F diffusion along the (11-24)[1-100] symmetric tilt grain boundary in hcp Ru
functional: r2SCAN
remark: this method missed its lab check
activation energy including any defect formation (along [1-100]): 1.30 eV
activation energy including any defect formation (along [22-4-3]): 1.31 eV
activation energy in the easiest direction minus the bulk's: -0.64 eV
activation energy in the easiest direction minus the bulk's, plus the segregation energy: -2.51 eV

O diffusion in bulk bcc W
functional: PBEsol
remark: the same calculation in r2SCAN missed its lab check
activation energy including any defect formation: 0.20 eV